| Crystal | Case | Functional | Remark | lg(k/s⁻¹) for the reaction starting from the adsorbed state, 250 °C |
|---|---|---|---|---|
| amorphous Si3N4 surface with 4.3 NH2 nm⁻² and 4.3 NH nm⁻² | reaction [C2H3O2]* + Ru(dmpd)2 → dmpd* + [C2H3O2]Ru(dmpd) (Ru(dmpd)2 = bis(2,4-dimethylpentadienyl)ruthenium) at a full inhibitor layer of acetic acid (bound by AcOH + NH2* → C2H3O2* + NH3; 4.3 per nm²), less one molecule per cell,, 1.16 nm² surface unit cell, gas-phase pressure of 10 Pa | transition-state theory on rev-vdW-DF2//r²SCAN+rVV10 | not checked against measurements; from a constrained structure, not a true saddle; its edge-sharing tetrahedra may be unusually reactive; one patch of a glass that a learned potential made; the slab has a lower form; with estimated vibrations | -30.0 |
| a-SiO2 (4.1 OH/nm²) | reaction O-H* + Si2H6 → O-SiH3* + SiH4, 1.45 nm² surface unit cell, gas-phase pressure of 10 Pa | transition-state theory on rev-vdW-DF2//r²SCAN+rVV10 | this method missed its lab check on sticking probabilities; a higher saddle may lie on the way; an unconfirmed saddle; one patch of a glass that a learned potential made; the slab has a lower form; with estimated vibrations | -5.3 |
| a-HfO2 (6.7 OH/nm²) | reaction PH3 → PH2* + H*, 1.19 nm² surface unit cell, gas-phase pressure of 10 Pa | transition-state theory on optB88-vdW//r²SCAN+rVV10 | r2SCAN+rVV10 missed its lab check on sticking probabilities; a lower path may exist; one patch of a glass that a learned potential made; other bonds change too; with estimated vibrations | -7.2 |
| a-Al2O3 (7.2 OH/nm²) | reaction BuNH2 → C4H10N* + H* (by N-H scission; BuNH2 = butylamine), 1.11 nm² surface unit cell, gas-phase pressure of 10 Pa | transition-state theory on rev-vdW-DF2//r²SCAN+rVV10 | this method missed its lab check on sticking probabilities; one patch of a glass that a learned potential made; the slab has a lower form; with estimated vibrations | 1.1 |
| bare Ru(0001) | reaction Ru(cymene)(chd) → Ru(cymene)* + chd* (Ru(cymene)(chd) = (1,3-cyclohexadiene)(p-cymene)ruthenium) at a full inhibitor layer of butanethiol (bound by BuSH → C4H9S* + ½ H2; 5.7 per nm²), 1.57 nm² cell, gas at 10 Pa | transition-state theory on rev-vdW-DF2//r²SCAN+rVV10 | not checked against measurements; a surface atom is drawn up, over an unknown barrier; from a constrained structure, not a true saddle; its electronic state is in doubt; with estimated vibrations | -69.3 |
| clean W(110) | reaction Ru(tmm)(CO)3 → C7H5O3Ru* + H* (by C-H scission; Ru(tmm)(CO)3 = tricarbonyl(trimethylenemethane)ruthenium) at a full inhibitor layer of butanal (bound by butanal → C4H7O* + ½ H2; 4.0 per nm²), less one molecule per cell,, 1.48 nm² surface unit cell, gas-phase pressure of 10 Pa | transition-state theory on rev-vdW-DF2//r²SCAN+rVV10 | not checked against measurements; from a constrained structure, not a true saddle; the inhibitors move aside, over an unknown barrier; the top may be a constrained point on the way into the layer; with estimated vibrations | 0.2 |